We ran PBEsol+DMFT on RhAlCu4 intermetallic [P4/mmm] and found that its calculated electronic band gap is 0.0 eV.
We ran HISS on SrCaMgAsP [Cmc2_1] and found that its directionally averaged hole effective mass (harmonic mean) is 0.383 m₀ and its ΔE_mix vs. Cmc21 SrCaMgP2 and Cmc21 SrCaMgAs2 is 3.117 meV per atom.